With r²SCAN, we obtain for Mg12In6Ga (space group R-3) an average volume per atom of 22.9 Å3/atom.

Calculations on BaPO3F (barium monofluorophosphate) (space group P21/c) with r²SCAN yield a conduction-band density-of-states effective mass of 0.49 m_e, a conduction band effective density of states N_c at 300 K of 8.6e+18 cm⁻³, a CB1–CB2 separation of 0.68 eV, a hole effective mass m_p* of 14 m_e, an effective hole mass for density of states calculations of 13 m_e and a valence band effective density of states N_v at 300 K of 1.2e+21 cm⁻³.